{"compound": "a 3-atom Co cluster on TiN(111), with a full layer of O in the places of the next N, and H on one O in three", "system": "lowest flat-lying form", "method": "r2SCAN+rVV10", "remark": "an idealized termination", "d_min(Co-Co) in the cluster [Å]": 2.16, "nearest-neighbour distance to surface O [Å]": 1.89, "net atomic charge summed over the cluster, Bader method [e]": 0.92, "ms of the cluster (Hirshfeld, net) [Bohr magnetons]": 6.2, "adhesion energy from a single-point free-cluster reference at the supported geometry (positive if bound) [eV]": 2.85}